Computed values

With vdW-DF-cx, we obtain for AgIrRh₄Ni₂Al₈ in No. 44 a N(E) within ~0.4 eV of E_F of 0.434 states/eV per atom.

Calculations on CdGeTeO₆ in No. 162 with DFT-r2SCAN yield a N(E) within ~0.4 eV of E_F of 0.561 states/eV per atom and an energy relative to the ordered P312 structure of 232.6 meV/atom.

With AM05, we obtain for Ca₃Sc₂O₇ in No. 139 (on the lattice of Ba3Sc2O7) (remark: doubtful: the average over energy may be far from the value at the Fermi level itself, and can even change the other way) a N(E) within ~0.4 eV of E_F of 0.957 states/eV per atom.

With HISS, we obtain for Mn₂FeNi₉ in No. 164 a N(E) within ~0.4 eV of E_F of 0.207 states/eV per atom, a spin polarization around the Fermi energy of -8.12 % and a maximum site-projected spin moment of 4.065 Bohr magnetons.